Calculated properties

compound	space group	system	theory	r_min(Au–As), charge state q = +1 [Å]	Δr(Au) from the lattice site, q = +1 [Å]	r_min(Au–As), charge state q = 0 [Å]	Δr(Au) from the lattice site, q = 0 [Å]	r_min(Au–As), charge state q = -1 [Å]	Δr(Au) from the lattice site, q = -1 [Å]
ordered In0.25Al0.75As	P-43m	Au_Al defect, ordered alloy	HSE06	2.51	0.08	2.52	0.00	2.53	0.01